Calculated properties

* orthorhombic CoPtO4 (No. 31): r²SCAN density ρ 9.13 g/cm3, E_hull (compound itself excluded from the hull) 30 meV atom⁻¹, energy of cohesion 4.47 eV atom⁻¹, DOS at EF 0.28 per eV per atom
* cubic Cs2HgFe(CN)6 (No. 225): r²SCAN+rVV10 density ρ 3.61 g/cm3, E_hull (compound itself excluded from the hull) 177 meV atom⁻¹, energy of cohesion 5.18 eV atom⁻¹